vdW-DF-cx run on NbZn₂Al (space group P4/mmm, no. 123), neutral N at an interstitial site (Nᵢ), 32-atom cell, chemical potentials of the pure elements (remark: doubtful: it includes the strain energy of another functional's geometry) finished: formation energy E_f = 0.27 eV
MACE-MPA-0+D3(BJ) (machine-learned potential) run on Na₂MgZrSe₄ (space group P2/m, no. 10), neutral Se vacancy (V_{Se}) (next to 1 Mg, 3 Na and 2 Zr), 32-atom cell, chemical potentials of the pure elements finished: formation energy E_f = 3.19 eV
MACE-MPA-0 (machine-learned potential) run on CsInBr₃ (space group R3̄, no. 148) (remark: without LO-TO splitting) finished: highest optical phonon frequency at Γ = 146 1/cm
r2SCAN run on HgZn₄SSe₄ (space group R3m, no. 160) finished: theoretical largest gap near EF = 0.695 eV, theoretical highest occupied to lowest unoccupied eigenvalue gap = 0.695 eV
r2SCANh run on BaZnCr₂O₈ (space group R3̄, no. 148), neutral Zn vacancy (V_{Zn}), supercell of 48 atoms finished: theoretical largest gap near EF = 3.134 eV, theoretical highest occupied to lowest unoccupied eigenvalue gap = 0.084 eV, total magnetic moment per cell = 2 μ_B, maximum local spin moment = 0.130 μ_B
HISS run on Au₃Ag (space group I4/mmm, no. 139), (100) surface, 6.1 Å thick film (remark: doubtful) finished: work function = 4.76 eV
r2SCAN run on Nb₅Mo₄ (space group P3̄m1, no. 164), (0001) surface, 8.3 Å thick film finished: theoretical E_gap = 0.00 eV
GAM run on ordered Sn₀.₅Ge₁.₅C (space group P3m1, no. 156), (112̄0) surface, 7.2 Å thick film finished: theoretical E_gap = 0.00 eV
r2SCAN run on Zr4C2TeSe (space group P-6m2) finished: lattice parameter a = 3.521 Å, lattice parameter c = 12.94 Å
HSE06 run on CoNiAuCuN (space group Pmmm, no. 47) finished: theoretical E_gap = 0.00 eV
rMS-RPBEl run on SrAu2Sn2 (space group P4/nmm), (100) surface, 4.6 Å film (remark: doubtful) finished: DOS near EF (about ±0.2 eV) = 0.542 states/eV per atom
mBEEF run on Y₃Rh₂Sn, film, in (101) orientation,, thickness ≈ 10 Å, indices referred to the ordered cell, Ir substituted for the outermost Rh finished: DOS near EF (about ±0.2 eV) = 0.620 states/eV per atom